BaLa₂MnS₅ in I4/mcm / r2SCAN / magnetic moment 0.00 μB/atom
Ag₃AsSe₄ in Pmn2₁ / r2SCAN+rVV10 / magnetic moment 0.00 μB/atom